pristine W(110), surface W atom (bonded to 10 W, and to 2 C of the adsorbate; level with the adsorbate-free surface's top heavy atom) beside reacted W(CO)6 (split into C5O5W (on W) and CO (on W)), adsorbed at an areal density of 0.88/nm² by r2SCAN on r2SCAN+rVV10 geometries (remark: other products may be lower) -> net Bader charge of the tungsten atom in the ground state 0.37 e, Q_Bader of W (final state, incl. core-hole charge) -0.23 e